Within DD-PBE0 on HSE06 geometries, Ir_{Al} in AlN (charge 0, spin 1, about C3v symmetry, nucleus: Al with 4 N at 1.88 to 1.91 Å, 2.96 Å from the atom with the most spin, mean of 3 alike) (remark: the isotropic part lacks core polarization) is found to have an isotropic component of the aluminum-27 hyperfine interaction of -2.34 MHz and a ²⁷Al anisotropic hyperfine constant b (A∥ = a + 2b) of 0.61 MHz.
Within r2SCAN+rVV10//rev-vdW-DF2, HCOOH(ads) on PhEt/Ru(10-15) (PhEt coverage 1.8 nm⁻²) (1.69 nm² cell, PhEt: ethylbenzene) (remark: the same calculation in rev-vdW-DF2 missed its lab check on clean surfaces; an adsorbed state may be short-lived; the clean surface's cell may differ in width) is found to have a ΔΔE_ads vs. clean surface (positive = weaker binding) of 0.12 eV.